First-principles data

tetragonal WGeSi in I4mm, No. 107, Ga atom occupying a Ge lattice site, 1 out of 9 by DFT (PBE) → lattice parameter along the a axis 3.284 angstrom, lattice parameter c 8.104 angstrom, average distance from the dopant site to its 10 nearest neighbors 2.700 angstrom, relative change in volume per atom 0.041 %